Calculated properties

compound & symmetry & theory & result \\
\hline
Li2Mg2IrAuIn2 & P-4m2, tetragonal & DFT (r2SCAN) & unscreened plasma energy of free electrons 6.32 eV; least unscreened plasma energy over polarisations 5.93 eV; lowest plasmon 12.82 eV; plasmonic quality −ε1/ε2 at 633 nm 1.7; sunlight absorbed by an opaque piece 29 %; daylight through a 10 nm film 56 % \\
Hf4Ru3Cu & Pmmm, orthorhombic & DFT (r2SCAN) & unscreened plasma energy of free electrons 4.15 eV; least unscreened plasma energy over polarisations 3.68 eV; lowest plasmon 12.80 eV; sunlight absorbed by an opaque piece 46 %; daylight through a 10 nm film 24 %; width of hyperbolic range 0.00 eV \\
MgPdPt14 & P4/mmm, tetragonal & DFT (r2SCAN) & unscreened plasma energy of free electrons 5.65 eV; least unscreened plasma energy over polarisations 5.37 eV; plasmonic quality −ε1/ε2 at 633 nm 1.1; sunlight absorbed by an opaque piece 21 %; daylight through a 10 nm film 20 %; width of hyperbolic range 0.00 eV \\
Ca2AgAu & P2_1/m, monoclinic & DFT (r2SCAN) & unscreened plasma energy of free electrons 4.49 eV; least unscreened plasma energy over polarisations 3.84 eV; lowest plasmon 3.91 eV; width of clear window above plasmon 0.00 eV; plasmonic quality −ε1/ε2 at 633 nm 0.62; sunlight absorbed by an opaque piece 34 % \\